r2SCAN+rVV10 run on wurtzite AlN(0001) thin film sandwiched between WSi₂(110) electrodes under short-circuit conditions, 8 cation planes thick, tetragonal WSi2 strained to fit the film, abrupt single-domain model, at the interface that the polarization points away from (remark: not checked against measurements; an electrode reconstructed) finished: 2D density of N(film)···Si(electrode) close contacts = 5.3 per nm², minimum N(film)–Si(electrode) interatomic distance d_min = 1.77 Å, mean separation of film N and electrode Si atoms in contact across the interface = 1.82 Å, 2D density of N(film)···W(electrode) close contacts = 6.7 per nm², minimum N(film)–W(electrode) interatomic distance d_min = 2.32 Å, mean separation of film N and electrode W atoms in contact across the interface = 2.44 Å
r2SCAN+rVV10 run on wurtzite-phase AlN (0001) layer between two grounded Si-terminated CoSi₂ (111) contacts, 8 cation planes thick, fluorite-type CoSi2 strained to fit the film, abrupt single-domain model, at the interface that the polarization points away from (remark: not checked against measurements; an electrode reconstructed) finished: 2D density of N(film)···Si(electrode) close contacts = 9.0 per nm², minimum N(film)–Si(electrode) interatomic distance d_min = 1.76 Å, mean separation of film N and electrode Si atoms in contact across the interface = 1.79 Å